Computed values

| Formula | Symmetry | Case | Functional | Remark | Result |
|---|---|---|---|---|---|
| gaseous NbH(NH2)2Cp2 | - | - | ωB97X-D3(BJ) | - | total dipole moment 1.70 D |
| Al substituting for Co at the coincidence interface of Si-terminated CoSi2(111) with bcc Ta(110) | - | most stable site, one solute atom per 1.22 nm², matched at 5:8 surface cells, rotated by 24.7°, Ta strained by 0.5% and -1.5% | r2SCAN | an idealized interface, with no sites tried inside the Ta | shortest Al-Si distance from the solute 2.50 angstrom; shortest Al-Ta distance from the solute 2.73 angstrom; shortest Al-Co distance from the solute 3.42 angstrom; Bader charge of the Al solute 1.52 e; Voronoi cell volume of the Al solute 15.1 Å3 |
| NbN (niobium(III) nitride) | P$\bar{6}$m2, #187 | vacancy-mediated Sc diffusion, on Nb's site, paired with a vacancy of Nb, rich limits set by the pure elements or spontaneous vacancies, ignoring other compounds | optB86b-vdW on r2SCAN geometries | the same calculation in r2SCAN missed its lab check; diffusion in real samples may be far faster | activation energy of diffusion with equilibrium vacancies, Nb-rich 6.32 eV; activation energy of diffusion with equilibrium vacancies, N-rich 3.65 eV |
| bare AlN(10-10) | - | ordered monolayer of the phosphonic acid C12H27O3P (R-PO(OH)2 → RPO3H* + H*, R = dodecyl, H* on a surface anion) | optB88-vdW on rev-vdW-DF2 geometries | not checked against measurements; a small difference, which magnifies errors; at one density or more, protons moved, so the layer isn't quite the equation's product; at one density or more, the molecules pull a cation off the surface, and may etch it | differential reaction energy per molecule from 3.24 to 4.32 molecules/nm² (negative = favorable) -4.6 eV |
| amorphous InGaZnO4 with 6.9 OH per nm² | - | surface Ga atom (bonded to 3 O, and to N of the adsorbate; 1.4 Å below the adsorbate-free surface's top heavy atom) beside the adsorbed product of the step O-H* + O-Zr(C5H5)(NMe2)2* → (O)2Zr(C5H5)(NMe2)* + HNMe2 (earlier: ZrCp(NMe2)3 binds at O-H and loses NMe2 as HNMe2), coverage 0.86 per nm² | r2SCAN on r2SCAN+rVV10 geometries | one small patch, and a learned potential made the glass; the surface is metastable, as it has a lower form; the product may have lower forms | Bader effective charge of gallium in the ground state 1.76 e; Bader charge on core-ionised Ga, counting the hole's positive charge 2.08 e |
| gas-phase dissociation SnH3(hmds)⁺ → SnH2(hmds) + H⁺ | - | hmds: bis(trimethylsilyl)amido | ωB97M-V//ωB97X-D3(BJ) | not checked against measurements | dissociation energy at 0 K 8.63 eV |
| amorphous multicomponent oxide with In, Ga and Zn cations in a mole ratio of 3:2:1 | - | O atom (bonded to 3 In and 1 Ga; 3.96 Å from the defect) at interstitial H (charge +1; as a hydroxyl; nearest metals Zn at 2.3 Å, Ga at 2.4 Å, In at 2.6 Å, Ga at 3.0 Å and In at 3.0 Å) | HSE06 on r2SCAN geometries | such values missed their lab check; a learned potential made the glass | ¹⁷O QCC (C_Q) 2.73 MHz |
| otherwise clean InAs(110) surface | - | reaction Ga(C2H5)2* → GaC2H5* + H* + C2H4(g) (β-hydride elimination; the group's β H atom goes to a surface In atom that is bonded to its site) at two bonded surface atoms (In-H and As-Ga(C2H5)2), 1.57 nm² cell | transition-state theory on rev-vdW-DF2//r2SCAN+rVV10 | not checked against measurements | log k (base 10, s⁻¹), 400 °C 1.1; log k (base 10, s⁻¹), 550 °C 3.2; log k (base 10, s⁻¹), 700 °C 4.7 |
| vapor-phase conversion of MoI$_{4}$ and Zn(C$_{2}$H$_{5}$)$_{2}$ into Mo(C$_{2}$H$_{5}$)I$_{3}$ and Zn(C$_{2}$H$_{5}$)I by exchange of ligands | - | - | ωB97M-V//ωB97X-D3(BJ) | - | Eckart tunnelling factor κ at 100 °C for the highest TS 1; Eckart tunnelling factor κ at 200 °C for the highest TS 1; Eckart tunnelling factor κ at 300 °C for the highest TS 1; Eckart tunnelling factor κ at 400 °C for the highest TS 1 |
| alpha-aluminum(III) oxide | R$\bar{3}$c, #167 | vacancy-Zn pair (Vac$_\text{O}$–Zn$_\text{Al}$), charge 0, spin 1/2, about C1 symmetry, nucleus: Al with 5 O at 1.83 to 1.95 Å, 3.09 Å from the atom with the most spin | DD-PBE0 on HSE06 geometries | the isotropic part lacks core polarization | isotropic ²⁷Al HFCC 132 MHz; ²⁷Al anisotropic hyperfine constant b (A∥ = a + 2b) 12.9 MHz |
| amorphous oxide of In and Ga in the atomic ratio 1:1 | - | O atom (bonded to 2 In and 1 Ga; 3.48 Å from the defect) at an O vacancy (charge 0; the missing O was bonded to 1 In and 2 Ga; nearest metals Ga at 1.5 Å, In at 1.6 Å, Ga at 2.6 Å, Ga at 3.3 Å and In at 3.4 Å) | r2SCAN | such values missed their lab check; a learned potential made the glass | ¹⁷O QCC (C_Q) 6.40 MHz; quadrupolar asymmetry parameter η$_{Q}$ 0.54 |
| amorphous oxide of Ga and Zn in the atomic ratio 1:5 | - | O atom (bonded to 4 Zn; 3.08 Å from the defect) at an O vacancy with one H 2.6 Å away (charge -1; as H on metal; the missing O was bonded to 1 Ga and 2 Zn; the metals nearest to the vacant site are Zn at 1.4 Å, Zn at 1.5 Å, Zn at 1.8 Å, Ga at 2.5 Å and Zn at 2.9 Å) | r2SCAN | not checked against measurements; a learned potential made the glass; it may ionize in a larger cell; metals trap two of the electrons, and in HSE06 such forms are almost never as stable as charge +1; without the cell's charged background, about 0.2 eV higher per unit of positive charge; with the core hole its sign may differ | initial-state ΔBE(O 1s) vs. the O mean in the defect-free film 0.08 eV; change in the atom's initial-state O 1s binding energy on introducing the defect -0.11 eV |
| amorphous In-Ga oxide (In:Ga = 3:1) | - | In atom (bonded to 6 O; 3.28 Å from the defect) at interstitial H (charge +1; as a hydroxyl; nearest metals In at 2.6 Å, In at 2.6 Å, In at 2.6 Å, In at 2.8 Å and In at 3.2 Å) | LAK on r2SCAN geometries | such values missed their lab check, which had only other elements; a learned potential made the glass; includes a lasting rearrangement of the glass | ¹¹⁵In quadrupolar coupling constant C_Q 214 MHz |
| TiN(100) surface, no adsorbates or surface termination groups | - | reaction SiH3* → SiH2* + H* (further dissociation; following SiH3(NiPr2) → SiH3* + NiPr2*; the grafted Si is bonded to no atom of the surface), 1.16 nm² cell | r2SCAN+rVV10 | - | Bader charge of the reacting Ti atom at the transition state 1.84 e; Bader charge of the reacting Si atom at the transition state 1.53 e; Bader charge of the reacting H atom at the transition state -0.51 e |
| single Ag atom inserted into an amorphous SiCN:H network with 39 at.% H | - | charge +1, Fermi level at mid-gap, mean over cells' lowest sites | r2SCAN+rVV10 on r2SCAN geometries | not checked against measurements; the glass is a bond-switching model; the glass settled further in some cells | E$_{sol}$ (ref. bulk Ag) 2.12 eV; solution energy with a gas-phase Ag atom as reference -1.05 eV |
| BN | F-43m | K on B's site, with the pure elements as reservoirs | HSE06 | not converged with the cell's size; not checked against measurements | formation energy (charge -2, Fermi level at VBM) 22.92 eV |